DFT results

Formula; Space group; Method; Remark; Electron effective mass [m_0]
Cd2Hg2CaS5; Imm2, No. 44; PBEsol; -; 0.12
Sr2BaS3; Immm, No. 71; r²SCAN; -; 0.51
GaInGe2O7; Imma, No. 74; LDA; -; 0.20
Mg3Cd3S2Se4; P3m1, No. 156; r²SCAN; -; 0.19
AsSCl; P63mc, No. 186; LDA; -; 0.49
Ga4TeSeS2; R3m, No. 160; HSE06+D3(BJ); doubtful; 0.35
AlGa2In2As5; I-4m2, No. 119; HSE06; -; 0.06
ZrCdRbCsO4; I-4, No. 82; LDA; -; 0.50
CuAuAgPSe4; I-4, No. 82; HSE06; -; 0.10
Al4N3P; Cm; PBEsol; doubtful: the gap is so narrow that the bands may be inverted; 0.26
Pb3Sr2BaSeS5; Cm, No. 8; r²SCAN; -; 0.30
GaInCu2Se3S; P1, No. 1; rMGGAC; -; 0.14
Al2MgSeSTe2; P1, No. 1; PBEsol; -; 0.32
IrNaS2; R-3m, No. 166; LDA+SOC; -; 0.38
SnSi3O8; Pmmm; LDA; -; 0.38
AlIn2P2N; Cm, No. 8; HSE06; -; 0.12
Al3InP2Sb2; Cmm2, No. 35; TASK; -; 0.25
Al4InSb4P; Cm, No. 8; r²SCAN; -; 0.29
AuAsO4; I-4; HSE06; -; 2.18
ZnCd3Mg2Se6; P-4m2, No. 115; PBEsol; -; 0.11
SnCs2TeO6; R3, No. 146; r2SCAN+D3(BJ); -; 0.46
Al2SSe2; I41md, No. 109; r2SCAN+D4; -; 0.40
Li4KCs3O4; P1, No. 1; PBEsol; -; 0.45
AgSr2O2I; R-3m, No. 166; EV93; -; 0.67